DFT results

Within r²SCAN, the Ti-In-Bi compound Ti8InBi2 (space group C2/m) is found to have a theoretical energy gap of 0.00 eV.

the Ti-Rh-Pt compound Ti5RhPt2 (space group P-4m2) was studied in r²SCAN, where its volume per atom equals 15.4 Å³/atom.

Within r²SCAN, Pa6UN12 (protactinium uranium nitride) (space group R-3) is found to have an electric field gradient Vzz at Pa of 28.8 ×10²¹ V/m², an asymmetry parameter of the electric field gradient at Pa of 0.87, an electric field gradient Vzz at U of 74.3 ×10²¹ V/m² and an asymmetry parameter of the electric field gradient at U of 0.00.

Au2TiTe3 (gold titanium telluride) (space group C2/m) was studied in r²SCAN+rVV10, where its formation energy equals -0.38 eV per atom.

In2CrVO6 (indium chromium vanadium oxide) (space group R3) was studied in r²SCAN+U, where its NV (300 K) equals 1.3e+21 cm^-3, its ΔE to next VB (same spin) equals 0.00 eV and its splitting between the highest spin-up and highest spin-down valence states equals 1.95 eV.

Within r²SCAN + spin-orbit coupling, Rb3TaBr2F6 (space group C2/m) is found to have a r²SCAN bandgap including SOC of 3.36 eV.

K3ScU2Se6 (space group C2/m) was studied in r²SCAN+rVV10, where its formation energy equals -1.71 eV per atom.

Within r²SCAN, AuP2 (gold phosphide) (space group Cmmm) is found to have an energy width ΔE of the hyperbolic window of 0.00 eV and an interband ε2 averaged over 800–2500 nm of 9.5.

Within r²SCAN, ZrZn2Ge2 (zirconium zinc germanide) (space group Cmcm) is found to have a Zn–Ge nearest-neighbor distance of 2.63 Å, a nearest-neighbour spacing d(Ge–Ge) of 2.69 Å and a Zr–Ge nearest-neighbor distance of 2.80 Å.

Within r²SCAN+rVV10, Cs4ZnH6 (space group Cm) is found to have a m*_DOS (electrons) of 2.9 m0, a NC (300 K) of 1.2e+20 cm^-3, a gap to the next-higher conduction band of 0.35 eV, an effective hole mass of 3.4 m0, a mh* (DOS) of 5.5 m0 and a NV (300 K) of 3.3e+20 cm^-3.

Within r²SCAN, Sc6CoSn2 (space group P-62m) is found to have a formation energy of -0.49 eV per atom.

KCdAsF6 (space group P312) was studied in r²SCAN, where its effective mass of holes in the a–b plane equals 8.2 m0.

CsNpBS4 (space group P21/m) was studied in r²SCAN, where its μ0M equals 0.20 T.

Within r²SCAN, the Au-In-Sn compound Au9InSn2 (space group P-1) is found to have a ρλ along the worst axis of 18.9 ×10⁻¹⁶ Ω m².

Within r²SCAN, Cu3(PO4)2 (space group R3) is found to have a dE_g/dP of 10.4 meV/GPa, a theoretical volume deformation potential of the band gap aV of -0.66 eV, a theoretical dE_g^dir/d ln V of -1.21 eV, a volume dependence of the magnetic moment, ∂ln m/∂ln V of 0.03 and a bulk modulus B of 63.7 GPa.

Within r²SCAN + spin-orbit coupling, CsNaAg2I4 (cesium sodium silver iodide) (space group I222) is found to have a valence-band spin-splitting energy of 3 meV, a VB spin-splitting coefficient α of 0.09 eV Å, a magnitude of the conduction-band spin splitting of 0.00 meV and a conduction-band spin-splitting constant α of 0.06 eV Å.